compound, system, theory, remark, result
Ir(111) with a quarter monolayer of O adsorbed at fcc hollows in a (2×2) pattern, "N atom (bonded to 2 C and Hf; one of 2 alike) of intact adsorbed Hf(NMe2)4, coverage 0.98 per nm²", r²SCAN ΔSCF on r²SCAN+rVV10 geometries, "its lab check passed, but had no case like this", "core-level N 1s binding energy (from the Fermi level, calibrated to one measured line) 397.39 eV"
α-cristobalite SiO2(101) surface with 4.9 single silanol groups per nm², "N atom (in a molecule with no bond to the surface; bonded to 2 C and Si) of intact adsorbed SiMe2(NMe2)2, coverage 0.61 per nm²", r²SCAN ΔSCF on r²SCAN+rVV10 geometries, "its lab check passed, but had no case like this", "core-level N 1s binding energy (from the vacuum level of the adsorbate-free surface, calibrated to one measured line) 403.93 eV"
"bare Si(100), with buckled dimers (p(2×2))", "N atom (bonded to 2 C and Ti; one of 2 alike) of intact adsorbed Ti(NMe2)4, coverage 0.85 per nm²", r²SCAN ΔSCF on r²SCAN+rVV10 geometries, "its lab check passed, but had no case like this; partly dissociated, with a bond stretched by over 18%", "core-level N 1s binding energy (from the vacuum level of the adsorbate-free surface, calibrated to one measured line) 403.10 eV"
amorphous Al2O3 with 7.2 F per nm², "N atom (bonded to 3 H, and to Al of the surface) of intact adsorbed NH3, coverage 0.90 per nm²", PBEsol ΔSCF on r²SCAN+rVV10 geometries, "its lab check passed, but had no case like this; one small patch, and a learned potential made the glass; the surface is metastable, as it has a lower form; a bond of the surface opens", "core-level N 1s binding energy (from the vacuum level of the adsorbate-free surface, calibrated to one measured line) 407.75 eV"
"TiN(111), with a full layer of O in the places of the next N, and H on one O in three", "N atom (bonded to 3 Ti of the surface) of adsorbed atomic N, coverage 1.08 per nm²", RPBE ΔSCF on r²SCAN+rVV10 geometries, "its lab check passed, but had no case like this; an idealized termination; a bond of the surface opens", "core-level N 1s binding energy (from the Fermi level, calibrated to one measured line) 395.97 eV; core-level N 1s binding-energy shift (relative to the substrate's own line) -1.25 eV"
Ru(0001) slab with H adatoms in threefold fcc sites at full monolayer coverage, "N atom (bonded to 2 C) of intact adsorbed 1,2,4-triazole, coverage 0.99 per nm²", RPBE ΔSCF on r²SCAN+rVV10 geometries, "its lab check passed, but had no case like this; a charge-transfer final state, so the main line may lie higher", "core-level N 1s binding energy (from the Fermi level, calibrated to one measured line) 399.01 eV"
(0001)-oriented β-Si3N4 with surface concentrations of 6.0 × 10¹⁴ NH2/cm² and 6.0 × 10¹⁴ NH/cm², "N atom (in C6H18N3Ti; bonded to 2 C and Ti; one of 3 alike) of the adsorbed product of the step N-H* + Ti(NMe2)4 → N-Ti(NMe2)3* + HNMe2, coverage 0.67 per nm²", r²SCAN ΔSCF on r²SCAN+rVV10 geometries, "its lab check passed, but had no case like this; the product may have lower forms", "core-level N 1s binding energy (from the vacuum level of the adsorbate-free surface, calibrated to one measured line) 402.05 eV; core-level N 1s binding-energy shift (relative to the substrate's own line) 1.63 eV; initial-state part of the N 1s shift (relative to the substrate's own line) 1.44 eV; final-state (screening) part of the N 1s shift (relative to the substrate's own line) 0.19 eV"
AlN(10-10) with one NH2 on each surface Al atom and one H on each surface N atom, "surface N atom (bonded to 3 Al, and to Al of the adsorbate; 1.7 Å below the adsorbate-free surface's top heavy atom) beside the adsorbed product of the step N-AlMeCl* + NH3 → N-AlCl(NH2)* + CH4 (earlier: AlMe2Cl monomer binds at N-H and loses Me as CH4), coverage 1.08 per nm²", r²SCAN ΔSCF on r²SCAN+rVV10 geometries, "its lab check passed, but had no case like this; the product may have lower forms", "core-level N 1s binding energy (from the vacuum level of the adsorbate-free surface, calibrated to one measured line) 401.10 eV; core-level N 1s binding-energy shift (relative to the substrate's own line) 0.23 eV; initial-state part of the N 1s shift (relative to the substrate's own line) 0.11 eV; final-state (screening) part of the N 1s shift (relative to the substrate's own line) 0.12 eV"
TiN(001)/a-HfO2/TiN(001) stack, mean line of the regular N atoms inside the electrode in a stack, r²SCAN ΔSCF, "one small model of the interface; the stack has a lower, rebuilt form", "core-level N 1s binding energy (from the Fermi level, calibrated to one measured line) 397.13 eV"
monoclinic ZrO2(010) between TiN(001) electrodes, N atom (bonded to 5 Ti at 2.12 to 2.27 Å and 1 Zr at 2.27 Å; in the electrode's outer plane) in a stack, r²SCAN ΔSCF, "atoms' shifts narrowly missed their lab check; one small model of the interface; the stack has a lower, rebuilt form; the stack's own moments are left out", "core-level N 1s binding energy (from the Fermi level, calibrated to one measured line) 397.00 eV; core-level N 1s binding-energy shift (relative to the mean line inside the electrode) -0.03 eV"
Mo(110) surface with a 1/2 ML (2×1) oxygen overlayer in threefold sites, "N atom (bonded to 2 C and Hf; one of 2 alike) of intact adsorbed Hf(NMe2)4, coverage 0.89 per nm²", RPBE ΔSCF on r²SCAN+rVV10 geometries, "its lab check passed, but had no case like this; partly dissociated, with a bond stretched by over 18%; at best metastable, as a reacted form is lower; the hole is probably overscreened in this small cell", "core-level N 1s binding energy (from the Fermi level, calibrated to one measured line) 398.00 eV"
"clean, distorted cubic TaN(100) surface", "surface N atom (bonded to 4 Ta, and to Si of the adsorbate; 0.3 Å above the adsorbate-free surface's top heavy atom) beside reacted SiCl4 (split into Si (on N) and 4 × Cl (on Ta)), coverage 0.65 per nm²", r²SCAN ΔSCF on r²SCAN+rVV10 geometries, "its lab check passed, but had no case like this; the thin slab distorts; the surface is metastable, as it has a lower form; the slab is probably too thin, so it may be 0.4 eV off; other products may be lower", "core-level N 1s binding energy (from the Fermi level, calibrated to one measured line) 397.70 eV; core-level N 1s binding-energy shift (relative to the substrate's own line) -0.72 eV; initial-state part of the N 1s shift (relative to the substrate's own line) -0.93 eV; final-state (screening) part of the N 1s shift (relative to the substrate's own line) 0.21 eV"
clean Cu(100), "N atom (bonded to 2 C, and to Cu of the surface) of intact adsorbed pyridine, coverage 0.99 per nm²", r²SCAN ΔSCF on r²SCAN+rVV10 geometries, "its lab check passed, but had no case like this", "core-level N 1s binding energy (from the Fermi level, calibrated to one measured line) 398.03 eV"
"hydroxylated monoclinic HfO2(-111) surface (2.3 terminal OH/nm², 2.3 bridging OH/nm²)", "N atom (in C10H24MoN3; bonded to C and Mo) of the adsorbed product of the step O-H* + Mo(NtBu)2(NMe2)2 → O-Mo(NtBu)2(NMe2)* + HNMe2, coverage 0.76 per nm²", PBEsol ΔSCF on r²SCAN+rVV10 geometries, "its lab check passed, but had no case like this; the product may have lower forms", "core-level N 1s binding energy (from the vacuum level of the adsorbate-free surface, calibrated to one measured line) 402.77 eV"
"hydroxylated β-Ga2O3(010), with 5.8 terminal OH and 5.8 bridging OH per nm²", "N atom (in C6H6N; bonded to H and C, and to Ga of the surface) of the adsorbed product of the step OH* + aniline → NHPh* + H2O, coverage 0.73 per nm²", HSE06 ΔSCF on r²SCAN+rVV10 geometries, "its lab check passed, but had no case like this; the product may have lower forms", "core-level N 1s binding energy (from the vacuum level of the adsorbate-free surface, calibrated to one measured line) 402.38 eV"
a-InGaZnO4 with OH coverage of 6.9 nm⁻², "N atom (bonded to 2 C and Hf; one of 2 alike) of intact adsorbed HfCp(NMe2)3, coverage 0.86 per nm²", HSE06 ΔSCF on r²SCAN+rVV10 geometries, "its lab check passed, but had no case like this; one small patch, and a learned potential made the glass; the surface is metastable, as it has a lower form", "core-level N 1s binding energy (from the vacuum level of the adsorbate-free surface, calibrated to one measured line) 402.62 eV"